DFT results

α-cristobalite SiO2(101) slab terminated by 2.4 Me3SiO and 2.4 OH groups per nm² of surface, O atom (in C7H6O; bonded to C, and to Si of the surface) of reacted benzaldehyde (turned into C8H9O (with CH3 from the slab, on Si)), at a coverage of 0.61/nm² by PBEsol ΔSCF on r2SCAN+rVV10 geometries (remark: its lab check passed, but had no case like this; one of several forms of this termination; other products may be lower) -> O 1s BE (vs. E_vac of the adsorbate-free surface, one-point calibration to experiment) 536.61 eV, binding energy offset of the oxygen 1s photoemission peak from the substrate's own peak -0.61 eV